Ni2Ge3O8 (C2/m), (110) surface, 4.9 Å film by HSE06 -> mean nearest-neighbor separation 1.833 Å, extent of the slab's atomic coordinates along the surface normal 3.878 Å, closest atom–atom distance 1.709 Å
(100)-oriented Co<sub>2</sub>CuSrF<sub>8</sub> surface (Cmmm), film thickness 10.2 Å by r2SCAN -> mean nearest-neighbor separation 2.013 Å, extent of the slab's atomic coordinates along the surface normal 9.395 Å, closest atom–atom distance 1.866 Å